Relaxed structures from a DFT study of Ni substituting for Sc at the coincidence interface of Al3Sc(111) with Ti(0001)

They can include metastable forms and reference structures, such as a clean host or a free molecule. Learned potentials proposed many of the starting structures, and made any amorphous part.

A slab (Al54NiSc17Ti48, net moment 9.8 μB), relaxed in r2SCAN with the first 24 atoms held:
120
Lattice="8.6688 5.0049 0 -8.6688 5.0049 0 0 0 34.34" pbc="T T F"
Ti -2.883 1.686 13.433
Ti -0.016 1.686 13.433
Ti 2.897 1.686 13.433
Ti -1.449 4.169 13.433
Ti 4.33 4.169 13.433
Ti -2.906 6.691 13.433
Ti 0.007 6.691 13.433
Ti 2.873 6.691 13.433
Ti 1.44 9.174 13.433
Ti -4.339 4.182 13.634
Ti 1.44 4.182 13.634
Ti 7.22 4.182 13.634
Al -1.449 0.899 15.823
Al -2.848 3.321 15.823
Al -0.051 3.321 15.823
Al 2.932 3.321 15.823
Al 5.728 3.321 15.823
Al -4.339 5.904 15.823
Al 1.44 5.904 15.823
Al 0.042 8.326 15.823
Al 2.839 8.326 15.823
Sc 1.44 0.845 15.938
Sc -1.449 5.85 15.938
Sc 4.33 5.85 15.938
Ni 1.442 5.484 4.909
Ti 1.442 2.64 6.424
Ti -1.466 2.517 6.492
Ti 4.35 2.516 6.494
Ti -8.645 5.015 6.518
Ti -5.81 5.017 6.519
Ti -2.904 4.987 6.49
Ti 5.787 4.987 6.49
Ti 1.442 7.443 6.452
Ti -1.406 7.503 6.516
Ti 4.288 7.503 6.515
Ti -0.018 5.001 6.64
Ti 2.901 5 6.64
Ti 0.023 1.699 8.677
Ti 2.86 1.7 8.678
Ti -4.337 4.198 8.75
Ti -2.876 6.657 8.696
Ti 5.759 6.658 8.695
Ti 1.441 9.161 8.714
Ti -1.5 4.159 8.767
Ti 4.383 4.159 8.768
Ti 7.22 4.198 8.75
Ti 0.013 6.709 8.776
Ti 2.87 6.708 8.776
Ti 1.441 4.155 8.85
Ti -1.442 2.502 11.122
Ti 4.324 2.502 11.123
Ti 1.441 7.524 11.135
Ti 1.441 2.542 11.209
Ti -4.326 2.554 11.21
Ti -5.752 4.994 11.21
Ti -2.925 5.002 11.214
Ti 0.025 5.002 11.23
Ti 2.856 5.001 11.23
Ti 5.807 5.003 11.214
Ti 8.634 4.994 11.21
Ti -1.46 7.56 11.21
Al -2.877 1.692 18.223
Al -0.022 1.691 18.225
Al 2.902 1.692 18.221
Sc -4.34 4.184 18.249
Al -1.45 4.161 18.223
Sc 1.44 4.183 18.249
Al 4.33 4.161 18.22
Sc 7.219 4.183 18.249
Al -2.911 6.696 18.223
Al 0.012 6.697 18.222
Al 2.868 6.696 18.223
Al 1.439 9.166 18.221
Al -0.009 0.014 20.618
Al -4.34 2.521 20.617
Sc -1.451 2.518 20.596
Al 1.438 2.521 20.618
Sc 4.328 2.518 20.59
Al -5.784 5.019 20.615
Al -2.897 5.018 20.617
Al -0.006 5.019 20.617
Al 2.881 5.02 20.616
Al 5.775 5.02 20.617
Al -1.451 7.526 20.615
Sc 1.439 7.523 20.59
Al -1.452 0.854 22.983
Sc 1.432 0.856 22.986
Al -5.782 3.351 22.966
Al -2.895 3.353 22.983
Al -0.009 3.353 22.983
Al 2.879 3.35 22.97
Al 5.77 3.359 22.968
Al -4.337 5.854 22.969
Sc -1.453 5.851 22.988
Al 1.433 5.855 22.968
Sc 4.332 5.861 22.987
Al -0.005 8.364 22.968
Sc -4.357 4.198 25.298
Sc 1.446 4.2 25.299
Sc 7.214 4.177 25.299
Al 2.85 1.68 25.366
Al -7.241 4.222 25.361
Al 4.331 4.222 25.363
Al -2.88 6.675 25.364
Al -0.03 6.674 25.363
Al 2.907 6.686 25.363
Al -2.874 1.703 25.478
Al -0.035 1.703 25.475
Al -1.454 4.161 25.478
Al 1.469 2.454 27.721
Sc 4.322 2.528 27.657
Al -8.599 5.036 27.716
Al 5.685 5.032 27.72
Al -2.861 5.098 27.721
Al -0.053 5.098 27.718
Sc 1.433 7.534 27.654
Al 4.285 7.46 27.719
Al -5.789 5.029 27.826
Al 2.874 5.03 27.828
Al -1.456 7.538 27.827
